Calculated properties

According to PBEsol, In (space group R3̄m, No. 166) has a density ρ of 7.300 g cm⁻³. Experimentally, In (distorted ccp, I4/mmm) has a density of 7.31 g/cm³.
According to r2SCAN, Rb2Sr8Si3S5 (space group Fmm2) has a heat of formation of -1.14 eV atom⁻¹.
At the GFN1-xTB (tight binding) level, SiC (space group I-4m2) (-2% biaxial strain in the (001) plane) shows an electronic density of states near the Fermi level (within about 0.2 eV) of 0.287 states/eV per atom, a strain-induced change in total energy of 3.568 meV/atom and a ⟨σ∥⟩ (tension positive) of -2.933 GPa.
At the LDA level, ordered Hg₀.₂₅Zn₀.₇₅S (space group P3m1, No. 156) (+1.5% (0001) biaxial strain) shows an orientationally averaged effective hole mass (harmonic average) of 0.324 m_e.
At the PBE level, HfTi₃C₂N₂ (space group Pmm2, No. 25) (+3% axial strain in the [010] direction) shows an electronic density of states near the Fermi level (within about 0.2 eV) of 0.294 states/eV per atom.
According to PBEsol, Y₂Ga₃N₅ (space group I4/mmm, No. 139) (remark: without LO-TO splitting) has a highest-frequency Γ mode without LO–TO splitting of 780 1/cm.
At the r²SCAN+D3(BJ) level, NbW₃S₈ (space group Imm2, No. 44) shows a cell volume per atom of 18.2 Å3/atom.
According to vdW-DF-cx, In2AlAs3 (space group P-3m1) (remark: without LO-TO splitting) has a highest-frequency Γ mode without LO–TO splitting of 214 1/cm.